When the reaction CH3C(CH2)(CH3)N* → CH3C(CH3)N* + CH2* on Mo(321) is calculated with rev-vdW-DF2 (remark: not checked against measurements), the reaction energy (each species adsorbed separately) is 0.22 eV.

When the reaction Ru(dmbd)* + O* → Ru(CH3C(CH2)C(CH2)CH2)* + OH* on Ru(10-15) (dmbd: 2,3-dimethylbutadiene) is calculated with RPBE//rev-vdW-DF2 (remark: this method puts whole depositions too far uphill), the reaction energy (each species adsorbed separately) is -0.17 eV.